DFT results

BaCu$_{4}$S$_{3}$(010)/TiO$_{2}$(101) (I4$_{1}$/amd) interface
functional: r2SCAN+rVV10 with HSE06 band edges
valence band step from TiO$_{2}$ to BaCu$_{4}$S$_{3}$: 2.78 eV
conduction band step from TiO$_{2}$ to BaCu$_{4}$S$_{3}$: 0.0510 eV

TiC(100)/ML BiOCl contact
functional: r2SCAN+rVV10
unrelaxed work of separation W$_{sep}$: 0.321 J m⁻²
interlayer spacing at the contact: 3.17 Å
contact work function: 4.63 eV
vacuum level change (sheet-covered minus bare surface): -0.0679 eV

film of YCu$_{5}$(0001) on zinc-blende BN(111)B
functional: r2SCAN+rVV10
smallest cross-interface atomic separation: 1.99 Å
interfacial dipole energy: -1.39 eV

YNbO$_{4}$(22-1)/Sb$_{2}$Te$_{3}$(0001) interface, coincidence cell 2
functional: r2SCAN+rVV10 with HSE06 band edges
valence band step from Sb$_{2}$Te$_{3}$ to YNbO$_{4}$: -3.16 eV
conduction band step from Sb$_{2}$Te$_{3}$ to YNbO$_{4}$: 1.81 eV

P63/mmc C(0001) on P63/mmc Ru(0001)
functional: r2SCAN+rVV10
ideal work of separation (W$_{sep}$): 0.530 J m⁻²
smallest cross-interface atomic separation: 3.32 Å
ΔΦ (C relative to Ru): -1.13 eV

Ti$_{3}$N (R-3c)
functional: DFT (r2SCAN)
shear modulus: 88 GPa
elastic modulus (E): 224 GPa

β-Al$_{1.5}$In$_{0.25}$Ga$_{0.25}$O$_{3}$/β-(Al$_{x}$Ga$_{1-x}$)$_{2}$O$_{3}$ (x = 0.375) heterojunction, strained to β-Al$_{1.5}$In$_{0.25}$Ga$_{0.25}$O$_{3}$ (001)
functional: a dielectric-dependent hybrid + spin-orbit coupling
conduction band step from β-Al$_{1.5}$In$_{0.25}$Ga$_{0.25}$O$_{3}$ to β-Al$_{0.75}$Ga$_{1.25}$O$_{3}$: -0.221 eV
calculated bandgap of β-Al$_{1.5}$In$_{0.25}$Ga$_{0.25}$O$_{3}$: 6.34 eV
calculated bandgap of β-Al$_{0.75}$Ga$_{1.25}$O$_{3}$: 5.93 eV

DyAlCO (P6$_{3}$mc)
functional: DFT (r2SCAN)
B$_{0}$: 167 GPa

film of Sb$_{2}$Te$_{3}$(0001) on GeS(100)
functional: r2SCAN+rVV10
ideal work of separation (W$_{sep}$): 0.327 J m⁻²
smallest cross-interface atomic separation: 3.63 Å
interfacial dipole energy: -0.0257 eV

BP(110)/K$_{2}$Pt(110) interface
functional: r2SCAN+rVV10 with HSE06 band edges
valence band step from K$_{2}$Pt to BP: 0.918 eV
conduction band step from K$_{2}$Pt to BP: 1.04 eV

Cu in contact with CdSe(10-10)
functional: DFT (r2SCAN)
interface energy per unit area: 0.999 J m⁻²

PbGa$_{2}$O$_{4}$ (Ama2), (0 1 0) facet
functional: DFT (r2SCAN)
γ$_{surf}$: 0.92 J m⁻²

In0.3125Al0.375Ga0.3125As/In0.875Ga0.125As0.125P0.875 on InP(001)
functional: HSE06 + spin-orbit coupling
conduction band step from In$_{0.3125}$Al$_{0.375}$Ga$_{0.3125}$As to In$_{0.875}$Ga$_{0.125}$As$_{0.125}$P$_{0.875}$: -0.150 eV
valence band step from In$_{0.875}$Ga$_{0.125}$As$_{0.125}$P$_{0.875}$ to In$_{0.3125}$Al$_{0.375}$Ga$_{0.3125}$As: 0.204 eV
calculated bandgap of In$_{0.3125}$Al$_{0.375}$Ga$_{0.3125}$As: 1.18 eV
calculated bandgap of In$_{0.875}$Ga$_{0.125}$As$_{0.125}$P$_{0.875}$: 1.24 eV

In$_{x}$Al$_{1-x}$N (x = 0.125)/GaN heterojunction, strained to Al$_{0.0625}$Ga$_{0.9375}$N (0001)
functional: HSE06 + spin-orbit coupling
conduction band step from In$_{0.125}$Al$_{0.875}$N to GaN: -0.649 eV
calculated bandgap of In$_{0.125}$Al$_{0.875}$N: 4.35 eV
calculated bandgap of GaN: 3.23 eV

film of AgScO$_{2}$(01-12) on BaCl$_{2}$(100)
functional: r2SCAN+rVV10
ideal work of separation (W$_{sep}$): 0.476 J m⁻²
smallest cross-interface atomic separation: 2.61 Å
interfacial dipole energy: -0.448 eV

Rh(111)/ML WSi$_{2}$N$_{4}$ contact
functional: r2SCAN+rVV10 with HSE06 band edges
remark: this method failed a lab check: a barrier's change between two contacts, against spectra
n-SBH: 1.37 eV
p-SBH: 1.32 eV

GdTaO$_{4}$(001)/Cu$_{2}$ZnSnS$_{4}$(100) interface
functional: r2SCAN+rVV10 with HSE06 band edges
remark: 4f levels left out
valence band step from Cu$_{2}$ZnSnS$_{4}$ to GdTaO$_{4}$: -2.44 eV
conduction band step from Cu$_{2}$ZnSnS$_{4}$ to GdTaO$_{4}$: 1.83 eV

P-43m Cu3TaSe4(100) on P4/nmm PbClF(001)
functional: r2SCAN+rVV10 with HSE06 band edges
valence band step from PbClF to Cu$_{3}$TaSe$_{4}$: 2.58 eV
conduction band step from PbClF to Cu$_{3}$TaSe$_{4}$: 0.688 eV

Zn$_{x}$Cd$_{1-x}$Se (x = 0.125)/Cd$_{0.375}$Mg$_{0.625}$S$_{0.3125}$Se$_{0.6875}$ heterojunction, strained to Zn$_{0.25}$Cd$_{0.75}$Se (001)
functional: HSE06 + spin-orbit coupling
conduction band step from Zn$_{0.125}$Cd$_{0.875}$Se to Cd$_{0.375}$Mg$_{0.625}$S$_{0.3125}$Se$_{0.6875}$: 0.666 eV
valence band step from Cd$_{0.375}$Mg$_{0.625}$S$_{0.3125}$Se$_{0.6875}$ to Zn$_{0.125}$Cd$_{0.875}$Se: 0.594 eV
calculated bandgap of Zn$_{0.125}$Cd$_{0.875}$Se: 1.44 eV
calculated bandgap of Cd$_{0.375}$Mg$_{0.625}$S$_{0.3125}$Se$_{0.6875}$: 2.70 eV

film of In(110) on Cs(100), coincidence cell 4
functional: r2SCAN+rVV10
ideal work of separation (W$_{sep}$): 0.957 J m⁻²
smallest cross-interface atomic separation: 3.60 Å
ΔΦ (In relative to Cs): 2.13 eV

film of TaN(10-11) (P-62m) on Ra(100)
functional: r2SCAN+rVV10
ideal work of separation (W$_{sep}$): 1.43 J m⁻²
smallest cross-interface atomic separation: 2.72 Å
ΔΦ (TaN relative to Ra): 1.79 eV

film of Nb$_{3}$Ge(100) on InPO$_{4}$(011)
functional: r2SCAN+rVV10
smallest cross-interface atomic separation: 2.12 Å
interfacial dipole energy: -2.17 eV

film of AgAlTe$_{2}$(103) on monoclinic Ga$_{2}$O$_{3}$(100)
functional: r2SCAN+rVV10
ideal work of separation (W$_{sep}$): 0.390 J m⁻²
smallest cross-interface atomic separation: 1.83 Å
interfacial dipole energy: 0.660 eV

SnSe$_{2}$/PtSe$_{2}$ van der Waals heterostructure
functional: r2SCAN+rVV10 with HSE06 band edges
remark: this method failed a lab check: barrier for holes
valence band step from SnSe$_{2}$ to PtSe$_{2}$: 0.678 eV

Pnma Ni2Ge(101) on I4/mmm WSi2(110)
functional: r2SCAN+rVV10
ideal work of separation (W$_{sep}$): 3.89 J m⁻²
smallest cross-interface atomic separation: 2.21 Å
ΔΦ (Ni$_{2}$Ge relative to WSi$_{2}$): 0.474 eV

InP(110)/RuS$_{2}$(100) interface, coincidence cell 2
functional: r2SCAN+rVV10 with HSE06 band edges
valence band step from RuS$_{2}$ to InP: 0.642 eV
conduction band step from RuS$_{2}$ to InP: 0.275 eV

a-SiO$_{2}$/a-HfO$_{2}$ heterostructure with a ternary oxide interlayer of 50 cation% Ce and 50 cation% Ti
functional: DFT (r2SCAN)
remark: a learned potential made the glass
V$_{t}$ shift: -0.348 V
added thickness: 2.73 Å
E$_{form}$ per cation w.r.t. crystalline oxide: 0.350 eV

Mo$_{2}$N(001)/FeGa$_{3}$(001) contact
functional: r2SCAN+rVV10 with HSE06 band edges
remark: this method failed a lab check: a barrier's change between two metals on one substrate
n-SBH: 0.180 eV
p-SBH: 0.741 eV

ZnSe/Zn$_{0.4375}$Mg$_{0.5625}$S$_{0.625}$Se$_{0.375}$ heterojunction, strained to ZnSe (001)
functional: HSE06 + spin-orbit coupling
conduction band step from ZnSe to Zn$_{0.4375}$Mg$_{0.5625}$S$_{0.625}$Se$_{0.375}$: 0.280 eV
valence band step from Zn$_{0.4375}$Mg$_{0.5625}$S$_{0.625}$Se$_{0.375}$ to ZnSe: 0.764 eV
calculated bandgap of ZnSe: 2.32 eV
calculated bandgap of Zn$_{0.4375}$Mg$_{0.5625}$S$_{0.625}$Se$_{0.375}$: 3.37 eV

Er$_{2}$Ni$_{2}$Al (Immm)
functional: DFT (r2SCAN)
B$_{0}$: 102 GPa

ScAlN$_{2}$(110) [wurtzite (10-10)]/GeAsSe(001) interface, coincidence cell 2
functional: r2SCAN+rVV10 with HSE06 band edges
valence band step from GeAsSe to ScAlN$_{2}$: 0.286 eV
conduction band step from GeAsSe to ScAlN$_{2}$: 2.22 eV

film of K$_{2}$SnCl$_{6}$(100) on SrCO$_{3}$(101)
functional: r2SCAN+rVV10
ideal work of separation (W$_{sep}$): 0.357 J m⁻²
smallest cross-interface atomic separation: 2.67 Å
interfacial dipole energy: -0.344 eV